Calculated properties

In the lab, SrPtAs (P63/mmc) shows a = 4.246, c = 8.967 Å (modified Ni2In type).
Task: estimate the DFT (LDA) result for SrPtAs (space group P63/mmc).
Answer: length of lattice vector a 4.217 angstrom, unit cell dimension c 8.819 angstrom, mass density 8.747 g cm⁻³, average nearest-neighbour interatomic distance 2.718 angstrom and mean nearest-neighbour (NN) distance of strontium for a coordination number of 12 3.284 angstrom

Q: What does TPSS give for NbWRe (space group Cmmm) (1 + 1 superlattice)?
A: The N(E) within ~0.4 eV of EF is 0.551 states/eV per atom.

Q: What does PW91 give for Ga₂AlAs₂Sb (space group Imm2)?
A: The calculated Eg is 0.19 eV.

Task: estimate the DFT-PBEsol result for AgNiPdSn (space group P3m1).
Answer: calculated Eg 0.00 eV

Q: What does PET-OMat-S (machine-learned potential) give for Co₂PdPtNi₄ (space group P2/m) (1 + 1 superlattice)?
A: The bulk modulus B0 is 178 GPa.

Task: estimate the DFT-PBE result for a two-dimensional (2D) nanosheet of SnSeTe (two layers, turned 180°, Te over Sn) (remark: doubtful).
Answer: work function Φ 5.56 eV

Q: What does PET-MAD-S 1.6+D3(BJ) (machine-learned potential) give for a sheet of Sb2Se2Te (two layers, turned 180°, Se over Sb)?
A: The bilayer E_bind per unit area is 0.349 J/m^2.

Q: What does DFT-PBE give for Mn₂NiCuBiSb (space group Pmm2) (1 + 1 superlattice)?
A: The N(E) within ~0.4 eV of EF is 0.351 states/eV per atom, the spin polarization around the Fermi energy is 1.21 % and the max. atomic spin moment ms is 3.810 Bohr magnetons.